First-principles data

optB88-vdW predicts that monoclinic Al4Cu3PdZr4 in P2/m (remark: doubtful: it includes the strain energy of another functional's geometry) has a ΔE_f of -0.48 eV atom⁻¹.

DFT (PBEsol) gives In2Ga2AlAs5 in R3m a G_Hill of 33.31 GPa, a VRH-averaged elastic modulus E of 84.89 GPa, a C11 of 111.7 GPa, a C12 of 40.43 GPa, a C13 of 33.86 GPa and a C33 of 123.9 GPa.

hybrid DFT (HSE06) predicts that orthorhombic Al2GaN4Sc in Cmmm ((100) in-plane biaxial strain of +2%) has a computed minimum direct band gap of 3.576 eV.

PBEsol+DMFT predicts that tetragonal CaCoSn in P4/nmm has a maximum PM-phase persistent d-shell moment of 0.663 μB, a largest instantaneous d-electron local moment of 1.512 μB and a mass enhancement m*/m of 2.129.

r²SCAN+D3(BJ) gives rhombohedral In2MgO6Si in R-3 a frequency of the lowest Γ-point optical mode (negative values denote imaginary frequencies) of 102.8 cm⁻¹, an average ε_∞ of 3.962, a n_avg (long-wavelength limit, mean over directions) of 1.990 and a Δn (n_e − n_o) of -0.054.

DFT (PBEsol) predicts that AgMg2GaO4 in I-42m has a frequency of the lowest Γ-point optical mode (negative values denote imaginary frequencies) of 81.22 cm⁻¹.

TM gives orthorhombic Ag2FeS4V in Amm2 (remark: not the ground state) a net spin moment of 0.12 μ_B/atom.

DFT (PBEsol) gives monoclinic AgGaMgTe3 in Cm (remark: doubtful: the gap is so narrow that the bands may be inverted) a harmonic mean of the directional hole effective masses of 0.552 m0.

DFT (PBEsol) predicts that NbRu2Al in Fm-3m (-0.8% uniaxial strain along [001]) (remark: without LO-TO splitting) has a highest phonon wavenumber at q = 0 (without LO–TO splitting) of 314 cm⁻¹.

PBEsol+SOC predicts that Ru2Si3 in I4/mmm has a net spin moment of 0.13 μ_B/atom.

DD-RSH-CAM+SOC gives KTl2AlF6 in Fm-3m a computed band gap of 7.76 eV.

DFT (PBEsol) predicts that monoclinic CdKLiS2 in P2/c has an elastic-constant Debye temperature T_D of 181.0 K.